Computed values

crystal, system, theory, remark, adsorption energy of the reactant before it reacts (negative values mean binding) [eV], reaction energy from separated reactants to separated products [eV], "reaction energy ΔE, separated reactants → separated products, at the most favorable site found [eV]", reaction energy excluding product desorption (separated reactants to adsorbed products) [eV], desorption energy of the gaseous product [eV]
Si0.5Ge0.5(100)-(2×1):H surface (one H per dimer atom), "reaction Si-H* + Si2Cl6 → Si-Si(SiCl3)Cl2* + HCl (ligand exchange on a hydrogen-ended surface; SiCl3 = trichlorosilyl), cell cross-section 1.22 nm² parallel to the surface", RPBE//r2SCAN+rVV10, not checked against measurements; one random arrangement of the alloy, 0.58, 1.08, 0.97, 1.69, -0.61
"GaN (10-10) surface, NH2:Ga = 1:1 and H:N = 1:1 in the top layer, NH2 on Ga and H on N", "reaction N-H* + Ga(NMe2)3 → N-Ga(NMe2)2* + HNMe2 (first ligand exchange), cell cross-section 0.99 nm² parallel to the surface", rev-vdW-DF2//r2SCAN+rVV10, not checked against measurements, -1.07, 0.58, -0.99, -0.58, 1.15